compound  system  functional  remark  initial-state Zn 1s binding-energy shift (relative to its element's mean in the defect-free film) [eV]  initial-state Zn 1s binding-energy shift (relative to the same atom without the defect) [eV]
amorphous In-Zn oxide (In:Zn = 1:5)  Zn atom (bonded to 4 O; to 5 O without the defect; 3.50 Å from the defect) at interstitial H (charge -1; as H on metal; nearest metals Zn at 1.7 Å, Zn at 1.7 Å, Zn at 2.6 Å, In at 2.6 Å and In at 3.3 Å)  DFT-r2SCAN  not checked against measurements; a learned potential made the glass; usually not the lowest form at this charge; without the cell's charged background, about 0.2 eV higher per unit of positive charge; with the core hole its sign may differ  0.50  0.42
amorphous In-Zn mixed oxide with a molar In-to-Zn ratio of 1:3  Zn atom (bonded to 4 O; 3.45 Å from the defect) at an O vacancy holding one H (charge +1; as H on metal; the missing O was bonded to 4 Zn; nearest metals Zn at 1.9 Å, Zn at 2.0 Å, Zn at 2.1 Å, Zn at 2.7 Å and Zn at 3.4 Å)  DFT-r2SCAN  not checked against measurements; a learned potential made the glass; without the cell's charged background, about 0.2 eV higher per unit of positive charge; with the core hole its sign may differ  -0.19  0.20
amorphous In-Zn mixed oxide with a molar In-to-Zn ratio of 1:2  Zn atom (bonded to 4 O; 2.50 Å from the defect) at interstitial H (charge +1; as a hydroxyl; nearest metals Zn at 2.3 Å, Zn at 2.5 Å, In at 2.7 Å, In at 2.7 Å and In at 2.7 Å)  DFT-r2SCAN  not checked against measurements; a learned potential made the glass; without the cell's charged background, about 0.2 eV higher per unit of positive charge; with the core hole its sign may differ  0.17  0.13
amorphous indium gallium zinc oxide with an atomic ratio of In:Ga:Zn = 5:1:6  Zn atom (bonded to 4 O; 3.57 Å from the defect) at an O vacancy holding two H (charge 0; as one H on metal and a hydroxyl; the missing O was bonded to 2 In and 1 Ga; nearest metals Ga at 1.9 Å, In at 2.3 Å, In at 2.5 Å, Zn at 3.2 Å and Zn at 3.8 Å)  DFT-r2SCAN  not checked against measurements; a learned potential made the glass; it may ionize in a larger cell; with the core hole its sign may differ  0.14  0.05
amorphous Ga-Zn oxide (Ga:Zn = 1:5)  Zn atom (bonded to 3 O; 3.50 Å from the defect) at an O vacancy holding two H (charge +2; as one H on metal and a hydroxyl; the missing O was bonded to 1 Ga and 3 Zn; nearest metals Ga at 1.8 Å, Zn at 1.9 Å, Zn at 2.5 Å, Ga at 3.2 Å and Zn at 3.2 Å)  DFT-r2SCAN  not checked against measurements; a learned potential made the glass; without the cell's charged background, about 0.2 eV higher per unit of positive charge; with the core hole its sign may differ  0.73  0.09
amorphous indium gallium zinc oxide with an atomic ratio of In:Ga:Zn = 1:3:6  Zn atom (bonded to 4 O; 3.15 Å from the defect) at interstitial H (charge +1; as a hydroxyl; nearest metals Zn at 2.4 Å, Zn at 2.4 Å, Zn at 2.5 Å, In at 2.8 Å and Ga at 2.8 Å)  DFT-r2SCAN  not checked against measurements; a learned potential made the glass; includes a lasting rearrangement of the glass; without the cell's charged background, about 0.2 eV higher per unit of positive charge; with the core hole its sign may differ  -0.41  -0.16
amorphous indium gallium zinc oxide with an atomic ratio of In:Ga:Zn = 1:1:2  Zn atom (bonded to 4 O; 3.18 Å from the defect) at interstitial H (charge +1; as a hydroxyl; nearest metals Ga at 2.5 Å, Zn at 2.6 Å, Ga at 2.7 Å, In at 2.7 Å and In at 2.8 Å)  DFT-r2SCAN  not checked against measurements; a learned potential made the glass; includes a lasting rearrangement of the glass; without the cell's charged background, about 0.2 eV higher per unit of positive charge; with the core hole its sign may differ  0.07  0.36
amorphous Ga-Zn mixed oxide with a molar Ga-to-Zn ratio of 1:2  Zn atom (bonded to 3 O; to 4 O without the defect; 2.47 Å from the defect) at an O vacancy (charge +2; the missing O was bonded to 4 Zn; nearest metals Zn at 2.4 Å, Zn at 2.5 Å, Zn at 2.7 Å, Zn at 2.8 Å and Zn at 3.2 Å)  DFT-r2SCAN  not checked against measurements; a learned potential made the glass; without the cell's charged background, about 0.2 eV higher per unit of positive charge; with the core hole its sign may differ  0.93  0.74